First-principles data

Within r²SCAN+rVV10, Sn13HgSe26 (R-3) is found to have a Wulff-shape surface energy Σγ_hkl A_hkl/ΣA_hkl of 0.31 J/m², a dominant facet family's share of the equilibrium crystal shape (ECS) area of 51 %, a flatness of the equilibrium crystal shape of 2.69, an elongation of the equilibrium morphology of 1 and a formation energy of a 5 nm nanoparticle of -0.349 eV per atom.
Sr2Ho3Ir4Ge4Si6 (P4/mbm) (face: (0 0 1)) was studied in r²SCAN, where its Wulff-shape surface energy Σγ_hkl A_hkl/ΣA_hkl equals 1.35 J/m², its dominant facet family's share of the equilibrium crystal shape (ECS) area equals 18 %, its flatness of the equilibrium crystal shape equals 1.07, its elongation of the equilibrium morphology equals 1, its sphericity of the equilibrium crystal shape equals 0.97 and its formation energy of a 5 nm nanoparticle equals -0.602 eV per atom.
InNb4B6S2 (P-6m2) was studied in r²SCAN, where its Wulff-shape surface energy Σγ_hkl A_hkl/ΣA_hkl equals 0.66 J/m², its dominant facet family's share of the equilibrium crystal shape (ECS) area equals 70 %, its flatness of the equilibrium crystal shape equals 4.9, its elongation of the equilibrium morphology equals 1, its sphericity of the equilibrium crystal shape equals 0.63 and its formation energy of a 5 nm nanoparticle equals -0.735 eV per atom.
CsCa4Nb5WO20 (P-1) was studied in r²SCAN, where its Wulff-shape surface energy Σγ_hkl A_hkl/ΣA_hkl equals 0.38 J/m², its dominant facet family's share of the equilibrium crystal shape (ECS) area equals 67 %, its flatness of the equilibrium crystal shape equals 4.35, its elongation of the equilibrium morphology equals 1.03, its sphericity of the equilibrium crystal shape equals 0.64 and its formation energy of a 5 nm nanoparticle equals -2.922 eV per atom.